r2SCAN predicts that a Ca3AgSn3(113) slab (C2/m, No. 12) has a WF of 3.77 eV. PBEsol predicts that a Zr2MoN2(001) slab (P4/nmm, No. 129) has a WF of 1.80 eV. r2SCAN+rVV10 gives a Sc5SiTe5(010) slab (C2/m, No. 12) a WF of 4.08 eV. r2SCAN predicts that a ScO(021) slab (Pmmn, No. 59) has a WF of 3.84 eV. r2SCAN predicts that a Cu3ZnMnS5(11-20) slab (R3m, No. 160) has a WF of 5.89 eV. r2SCAN+rVV10 gives an Y2AsTe(10-17) slab (R-3m, No. 166) a WF of 3.46 eV. r2SCAN predicts that a PrRe2SiC(110) slab (Cmcm, No. 63) has a WF of 3.16 eV. r2SCAN gives a Ta2CP(10-10) slab (P6_3/mmc, No. 194) a WF of 4.27 eV.